Calculated properties

MnIr2Al8 (space group Immm); r²SCAN; quadrupole coupling size (Ir) 260 MHz; highest NQR line (Ir) 138 MHz
Y2WO6 (space group P212121), W on the Y site, 4a (0.02, 0.1, 0.47); r2SCAN with HSE06 band edges; emission width at 300 K (hole capture at charge +2) 0.62 eV
I41md TaP(001) grown on P-3m1 CaMg2Bi2(0001); r2SCAN+rVV10; shortest distance across 2.58 Å
RbK2CrF8 (space group P2/m); r2SCAN+U; net moment 0.17 μB per atom
PtPb4 (space group P4/nbm); r²SCAN; lowest plasmon 11.86 eV; width of hyperbolic range 0.00 eV
TiGe2O6 (space group C2/c), Al on Ti's site, in the growth that favours it most; r2SCAN with HSE06 band edges; formation energy with Fermi level at valence band top (charge 0) 1.85 eV
Ti3Co2Ir (space group P4/mmm); r²SCAN; quadrupole coupling size (Ir) 237 MHz; highest NQR line (Ir) 118 MHz
Ru2TiGe (space group Fm-3m), electrons; HSE06+SOC; highest power factor over relaxation time (300 K) 37 ×10¹⁰ W/(m K² s); highest power factor over relaxation time (600 K) 85 ×10¹⁰ W/(m K² s); highest power factor over relaxation time (900 K) 110 ×10¹⁰ W/(m K² s)